First-principles data

Compound; Symmetry; System; Theory; Remark; Result
CH3CH2OH* dissociation to CH2CH2OH* + H* on C6H6/Mo(110) with 1.7 C6H6 species/nm²; -; slab area 1.75 × 10⁻¹⁴ cm² per cell; optB88-vdW//rev-vdW-DF2; not checked against measurements; ΔEr (each adsorbed species calculated separately) -0.46 eV
HfSi2; Cmcm; suspended 0.41 nm diameter [001]-oriented nanowire, 3 atoms per unit cell, composition HfSi2, T = 300 K, transport along the wire axis; PBEsol on rescaled r²SCAN geometries; "not checked against measurements; functionals differ widely on its moments"; "Sharvin conductance at a Fermi-level offset of -0.2 eV 2.07 G₀; Sharvin conductance at a Fermi-level offset of -0.1 eV 1.96 G₀; Sharvin conductance at a Fermi-level offset of +0.1 eV 3.48 G₀; Sharvin conductance at a Fermi-level offset of +0.2 eV 2.64 G₀"
dissociation of SiI2N(C(CH3)(NCH3))(CH3)* into Me-amd* and SiI2* on Co/Si-terminated CoSi2(110); -; Me-amd: N,N'-dimethylacetamidinate; harmonic transition-state theory on r²SCAN+rVV10//rev-vdW-DF2; "the same calculation in rev-vdW-DF2 missed its lab check on barriers; an adsorbate has partly split"; log10 of the backward rate constant in site⁻¹ s⁻¹ at 300 °C and unit coverages 6.0
bare Ag(111); -; ordered monolayer of the alkyne C12H5F17 (R-C≡CH → RCC* + ½ H2, R = 1H,1H,2H,2H-perfluorodecyl), 3.47 molecules per nm², 1 per cell; BEEF-vdW on rev-vdW-DF2 geometries; "this kind of calculation missed its lab check; such changes were mostly too negative"; work function difference (coated minus uncoated) 0.57 eV
dangling bond on a silicon atom with two Si and one O nearest neighbors, in the vicinity of the HfO2/Si(001) interface; -; 0.4 Å into the Si from interface 1, the upper (001) face of Si against HfO2, total charge 0, reaction: Si-F + H2O → Si-OH + HF; HISS; "one path at one site in one model; an end point may not be fully relaxed; more than one step, with one saddle converged; not checked against measurements"; ETS − [E(neutral passivated site) + E(H2O, gas)] 0.82 eV
single Mn adatom on the V(110) surface; -; -; transition-state theory on RPBE with PBEsol's prefactor; "the same calculation in r2SCAN+rVV10 missed its lab check on barriers; the program warned about an electronic state; functionals disagree on its spin; the slab's magnetism may be an artefact"; "hopping rate per path in the easiest direction at 25 °C 1e+09 s⁻¹; hopping rate per path in the easiest direction at 100 °C 4.9e+09 s⁻¹; hopping rate per path in the easiest direction at 250 °C 2.9e+10 s⁻¹; hopping rate per path in the easiest direction at 400 °C 7.7e+10 s⁻¹"
non-crystalline In–Ga–Zn oxide with [In]:[Ga]:[Zn] = 3:2:1; -; "In atom (bonded to 6 O; 3.59 Å from the defect) at an O vacancy (charge 0; the missing O was bonded to 1 In, 2 Ga and 1 Zn; nearest metals Ga at 1.8 Å, In at 1.8 Å, Zn at 2.5 Å, Ga at 2.5 Å and Ga at 3.5 Å)"; r²SCAN; "such values missed their lab check, which had only other elements; a learned potential made the glass"; "QCC C_Q for In-115 138 MHz; EFG tensor asymmetry 0.54"
InMe3 adsorbed on α-quartz SiO2(10-10) with 7.6 vicinal silanols per nm²; -; undissociated, 0.76 molecules/nm²; r²SCAN+rVV10; this method missed its lab check; binding energy to the surface (negative if bound) -0.80 eV